{"compound": "Ru(0001), with a quarter layer of O in hcp hollows (2×2)", "system": "surface Ru atom (bonded to H, O and 9 Ru; 1.2 Å below the adsorbate-free surface's top heavy atom; one of 2 alike) beside reacted SiH2(NEt2)2 (split into C8H20N2Si (on O and Ru) and 2 × H (on Ru)), coverage 0.57 per nm²", "method": "PBEsol ΔSCF on r²SCAN+rVV10 geometries", "remark": "its lab check passed, but had no case like this; other products may be lower", "core-level Ru 3d5/2 binding energy (from the Fermi level, calibrated to one measured line) [eV]": 280.01, "core-level Ru 3d5/2 binding-energy shift (relative to the substrate's own line) [eV]": 0.02}